Simulation summary

Task: estimate the r²SCAN+rVV10 result for Sr4PS2Cl (I4/mmm, no. 139).
Answer: n-type DOS effective mass 0.70 mₑ, N_C (300 K) 1.5e+19 per cm³, splitting between the lowest and second-lowest conduction bands 0.00 eV, m_h 0.65 mₑ, m*_DOS,h 1.1 mₑ and effective density of states at the valence band edge at 300 K 2.9e+19 per cm³